BaSrNBr (R3m) | DFT (LDA) | electron effective mass 0.57 mₑ
AuAlCl4 (C2/m), at 1 GPa | GLLB-SC | electron effective mass 0.58 mₑ
trigonal Cd3Mg3SSe5 (No. 156) | DFT-PBE | electron effective mass 0.14 mₑ
rutile HfO2, (001)-plane biaxial strain: +1.6%, cell clamped out of plane | DFT (LDA) | electron effective mass 0.72 mₑ
orthorhombic Bi2Te3 (No. 62) | DFT-PBE | electron effective mass 0.19 mₑ; vs experiment: Bi2Te3 (tetradymite, R-3m): electron mass 0.58 m_e (density-of-states)
TaNb3N4 (Pmm2) | DFT-PBE | electron effective mass 0.49 mₑ
orthorhombic BaSnZr2O6 (No. 25) | WC | electron effective mass 0.73 mₑ
hexagonal Sc2BiAlO6 (No. 187), at 16 gigapascals | DFT (LDA) | electron effective mass 0.79 mₑ